First-principles data

Q: What does r²SCAN+rVV10 give for a neutral C interstitial in NiAuSn4 [P4/mmm] (24-atom cell)?
A: The DOS near E_F (about ±0.4 eV) is 0.416 states/eV per atom.

Q: What does PET-OMat-S (machine-learned potential) give for ordered Zn0.2Cd0.8Se0.2S0.2Te0.6 [Cm]?
A: The formation energy per atom is -0.5 eV/atom.

Task: estimate the DFT (PBEsol) result for CoFe [P4mm].
Answer: unit cell dimension a 2.787 Å and c 11.28 Å

Q: What does DFT (PBEsol) give for Li substituting for Sb in famatinite Cu3SbS4 [I-42m] (1 in 4)?
A: The energy of substitution is -0.5 eV.

Q: What does DFT (r2SCAN) give for Ca8Y15PbO32 [R-3m]?
A: The largest atomic spin magnetic moment is 0.201 Bohr magnetons.

Task: estimate the hybrid DFT (HSE06) result for NbFe [Pm-3m].
Answer: calculated energy band gap 0.0 eV

Task: estimate the DFT (r2SCAN) result for the point defect v_N^{0} in La2MnAuN [P4/mmm] (30-atom supercell).
Answer: DOS near E_F (about ±0.4 eV) 0.679 states/eV per atom, spin polarisation of the electronic states near the Fermi level -10.69 %, total spin moment m_s of the cell 22.92 Bohr magnetons and largest atomic spin magnetic moment 3.788 Bohr magnetons

Q: What does mBEEF give for the point defect In_Ga in MgGa [P-6m2] (1/18 substitution) (remark: doubtful)?
A: The DOS near E_F (about ±0.4 eV) is 0.337 states/eV per atom.

Task: estimate the hybrid DFT (HSE06) result for RbK7H2Cl2Br4 [Cm].
Answer: formation energy per atom -1.5 eV/atom

Task: estimate the DFT (r2SCAN) result for YPd2Sn2 [P4/nmm].
Answer: unit cell dimension a 4.448 Å, c 10.92 Å, theoretical density 8.287 g cm⁻³, ⟨d_NN⟩ 2.758 Å and shortest interatomic distance 2.560 Å

Task: estimate the DFT (r2SCAN) result for the Ag2CuInS4(100) surface [I-4] (film thickness 8.4 Å).
Answer: DOS near E_F (about ±0.2 eV) 0.424 states/eV per atom

Task: estimate the DFT (r2SCAN) result for the (110) surface of NaLiZnSe2 [C2/m] (7.6 Å film).
Answer: calculated minimum vertical band gap 2.828 eV